Task: estimate the PET-OMat-S (machine-learned potential) result for the (100) surface of NbNiAl2 (I-4m2) (3.8 Å film).
Answer: surface energy per unit area 1.63 J/m^2

Task: estimate the PET-OMat-S (machine-learned potential) result for the (110) surface of TaPtAl (F-43m) (10.6 Å film).
Answer: surface energy per unit area 2.21 J/m^2